TiFe4Zn [F-43m], -0.8% biaxial strain in the (110) plane / mBEEF (remark: doubtful) / net magnetization 1.05 μB per atom
CaBi2GeO6 [R3, #146] / DFT-PBEsol / lowest photon energy hν with α ≥ 10 μm⁻¹ 3.150 eV / power reflection coefficient at 589 nm 21.00 % / refractive index n (λ = 589 nm) 2.692 / extinction coefficient k at 589 nm 0.000 / refractive index n (λ = 193 nm) 1.836 / extinction coefficient k at 193 nm 1.628
Pb2SnTiO6 (lead tin titanium oxide) [Fm-3m, #225] / DFT-PBEsol / volume 12.8 A^3/atom
intermetallic RhSn2 [I4/mcm, #140] / DFT-HSE06 / calculated bandgap 0.00 eV; vs experimental value: band gap 0 eV (C16, a metal, no gap)